Calculated properties

HSE12s run on nickel monosilicide (NiSi) in C2/m, No. 12 finished: density of states within about 0.2 eV of the Fermi level = 0.284 states/eV per atom, mean Fermi velocity = 10.79 10⁵ m/s
MACE-MPA-0 (machine-learned potential) run on Ti3NbGa2N2 in P3m1 (remark: without LO-TO splitting) finished: highest zone-center phonon = 501 cm-1
LDA run on Nb6SnIr in Pm-3 finished: bulk modulus = 214 GPa
HSEsol run on Pt4V in I4/m, No. 87 finished: volume = 14.3 Å³/atom
r2SCAN run on TaVSn2 in I4mm, at 3 GPa finished: density of states within about 0.2 eV of the Fermi level = 0.808 states/eV per atom, mean Fermi velocity = 3.185 10⁵ m/s
r2SCAN run on Ba2CuF2O2 in I4/mmm, No. 139, sheared by +3.6% between the [110] and [001] axes finished: lowest optical phonon at the zone centre (negative if imaginary) = 83.46 cm⁻¹
SevenNet-0 (machine-learned potential) run on ordered NaGaS0.5Se1.5 in C2, No. 5 finished: volume = 26.3 Å³/atom
r2SCAN+D4 run on CsKTe in R-3m, No. 166 finished: volume = 52.1 Å³/atom